First-principles data

| Crystal | Space group | Case | Method | Remark | VBM depth below vacuum [eV] | experiment |
|---|---|---|---|---|---|---|
| Sc3InN4 | C2/m | (010) surface, 6.5 Å film | PBE | - | 4.2 | - |
| wurtzite Si0.5Ge0.5 | - | (10-10) facet, 13.5 Å film, hydrogen-capped | HSE06@PBE | - | 4.7 | - |
| zinc-blende ZnSe | F-43m | (110) surface, 8.0 Å film | HSE06@PBE | - | 6.4 | ionisation energy 6.82 eV ((110) face, photothreshold) |
| ordered W0.5Mo0.5S1.5Te0.5 | - | free-standing 2D crystal | TPSS | doubtful | 5.9 | - |
| ordered Zn0.75Cd0.25Cl2 | R-3m, rhombohedral | free-standing 2D crystal, 2 layers | r2SCAN+D3(BJ) | - | 8.2 | - |
| SiO2 (silica) | - | (001) surface slab, about 9 Å thick, with S for the outermost O | PBE | - | 7.1 | - |
| BaCd2Sb2 | P-3m1 | (10-11) surface, 7.3 Å film | LDA | - | 3.8 | - |
| rock-salt magnesium selenide | - | (001) facet, 8.2 Å film | PBEsol | - | 5.4 | - |
| Hf2N2S | P63/mmc, hexagonal | (11-20) facet, 5.3 Å film | PBEsol | - | 6.3 | - |
| CdInAlO4 | R3m | (11-20) surface, 8.4 Å film | PBE | - | 5.8 | - |
| ordered Sc0.5In0.25Ga0.25N | P4/mmm, tetragonal | (110) facet, 9.0 Å film | LDA | - | 4.4 | - |
| ZrSnS4 | Imma | (110) surface, 7.7 Å film | PBEsol | - | 6.2 | - |
| Ga2AlPAs2 | Imm2 | (010) surface, 5.9 Å film | LDA | - | 5.5 | - |
| ordered AlTe0.5S0.5 | - | free-standing 2D crystal | WC | doubtful | 4.8 | - |
| HfOS (hafnium oxysulfide) | P213, cubic | (001) facet, 11.3 Å film | LDA | - | 5.2 | - |
| wurtzite AlN | P63mc | (10-10) surface, 8.0 Å film | PBE | - | 5.6 | AlN (P63mc): ionisation energy 9.5 eV (air-exposed epitaxial film, unchanged after sputter and anneal, synchrotron ARUPS) |